ordered Mg0.5Cd0.5F2 in No. 109
functional: DFT (PBEsol)
transverse sound velocity vt of the polycrystalline aggregate: 2.324 km/s
Debye temperature (elastic): 331.4 K

Ca2AgAuO4 in C2/m
functional: DFT (PBEsol)
transverse sound velocity vt of the polycrystalline aggregate: 2.459 km/s
Debye temperature (elastic): 344.4 K

InGaAlBAs3N in P1
functional: r2SCAN meta-GGA
transverse sound velocity vt of the polycrystalline aggregate: 3.208 km/s
Debye temperature (elastic): 404.2 K

Cs2Rb3AgO2Te in No. 25
functional: DFT (PBEsol)
transverse sound velocity vt of the polycrystalline aggregate: 1.443 km/s
Debye temperature (elastic): 146.9 K